DFT results

With r2SCAN+rVV10, we obtain for the removal of one surface atom as SiBr2(g) on initially bare Si(100), with buckled dimers (p(2×2)), after adsorbing 5.1 Br per nm² (1.18 nm² cell) (remark: not checked against measurements; an upper bound) a removal energy (at the easiest site found, with any ligands taken from the surface) of 5.51 eV.
Calculations on the removal of one surface atom as CuO(g) on O/Cu(111) with 9.1 O atoms nm⁻² adsorbed on the originally clean surface (0.66 nm² slab cell) with rev-vdW-DF2//r2SCAN+rVV10 (remark: not checked against measurements; a rebuilt layer, which a real surface needn't reach; an upper bound) yield a removal energy (at the easiest site found, with any ligands taken from the surface) of 4.77 eV.
With RPBE//r2SCAN+rVV10, we obtain for the removal of one surface atom as RuF(g) on F/Ru(0001) with 7.9 F atoms nm⁻² adsorbed on the originally clean surface (0.76 nm² slab cell) (remark: not checked against measurements; an upper bound) a removal energy (at the easiest site found, with any ligands taken from the surface) of 5.70 eV.
With r2SCAN+rVV10, we obtain for the removal of one surface atom as H2O(g) on amorphous HfO2 with 6.7 OH per nm², after adsorbing 6.7 HF per nm² (1.20 nm² cell) (remark: not checked against measurements; a rebuilt layer, which a real surface needn't reach; an upper bound; one patch of a glass that a learned potential made) a removal energy (at the easiest site found, with any ligands taken from the surface) of 0.89 eV.
Calculations on the removal of one surface atom as H2O(g) on restructured a-Al2O3 with F after adsorption of 5.4 HF molecules per nm² (1.11 nm² slab cell) with rev-vdW-DF2//r2SCAN+rVV10 (remark: not checked against measurements; a rebuilt layer, which a real surface needn't reach; an upper bound; one patch of a glass that a learned potential made) yield a removal energy (at the easiest site found, with any ligands taken from the surface) of 0.94 eV.
With rev-vdW-DF2//r2SCAN+rVV10, we obtain for the removal of one surface atom as Ru(g) on RuAl(110) + 12.0 O/nm² (adsorbed on the bare surface) (1.00 nm² slab cell) (remark: not checked against measurements; a rebuilt layer, which a real surface needn't reach; an upper bound; r2SCAN+rVV10's magnetism here may be an artefact; this coverage is unstable against its neighbours, or a lower structure was missed) a removal energy (at the easiest site found, with any ligands taken from the surface) of 7.58 eV.
Calculations on the removal of one surface atom as NH3(g) on AlN(10-10) (initially clean) + 6.5 HBr(ads) per nm² (0.93 nm² slab cell) with HSE06//r2SCAN+rVV10 (remark: not checked against measurements; an upper bound) yield a removal energy (at the easiest site found, with any ligands taken from the surface) of 3.64 eV.
With r2SCAN+rVV10, we obtain for the removal of one surface atom as Ge(g) on initially bare Ge(100), with buckled dimers (p(2×2)), after adsorbing 9.4 O per nm² (1.28 nm² cell) (remark: not checked against measurements; a rebuilt layer, which a real surface needn't reach; an upper bound) a removal energy (at the easiest site found, with any ligands taken from the surface) of 4.92 eV.
With RPBE//r2SCAN+rVV10, we obtain for the removal of one surface atom as AlCl3(g) on Cl/Al(100) with 18.9 Cl atoms nm⁻² adsorbed on the originally clean surface (1.27 nm² slab cell) (remark: not checked against measurements; a rebuilt layer, which a real surface needn't reach; an upper bound) a removal energy (at the easiest site found, with any ligands taken from the surface) of -3.06 eV.
Calculations on the removal of one surface atom as SiF4(g) on α-cristobalite SiO2(101) featuring 4.9 non-geminal silanols per nm², after F-for-OH exchange of 4.9 per nm² (1.63 nm² slab cell) with RPBE//r2SCAN+rVV10 (remark: not checked against measurements; an upper bound) yield a removal energy (at the easiest site found, with any ligands taken from the surface) of 10.10 eV.
With RPBE//r2SCAN+rVV10, we obtain for the removal of one surface atom as GeH2(g) on Si0.5Ge0.5(100)-(2×1), with one H on each dimer atom, after adsorbing 4.9 HF per nm² (1.23 nm² slab cell) (remark: not checked against measurements; a rebuilt layer, which a real surface needn't reach; an upper bound; one random arrangement of the alloy) a removal energy (at the easiest site found, with any ligands taken from the surface) of 1.93 eV.
Calculations on the removal of one surface atom as ZnF2(g) on rearranged OH-terminated amorphous InGaZnO4 with 1.7 OH/nm² replaced by F (1.16 nm² slab cell) with r2SCAN+rVV10 (remark: not checked against measurements; an upper bound; one patch of a glass that a learned potential made) yield a removal energy (at the easiest site found, with any ligands taken from the surface) of 4.94 eV.